AuLa$_{4}$TeSe$_{2}$ in P2/m | r2SCAN+rVV10 | ρλ product along the least favorable axis: 34.5 ×10⁻¹⁶ Ω m² | spin polarization P of the electric current: -4 %
Au$_{5}$CuMn in P4/mmm | r²SCAN | ρλ product along the least favorable axis: 37.9 ×10⁻¹⁶ Ω m²
Ir$_{6}$YB$_{5}$ in C2/m | r²SCAN | ρλ product along the least favorable axis: 38.9 ×10⁻¹⁶ Ω m²
Sn$_{3}$Rh$_{4}$MgSr$_{2}$ in P-4m2 | r²SCAN | ρλ product along the least favorable axis: 24.2 ×10⁻¹⁶ Ω m²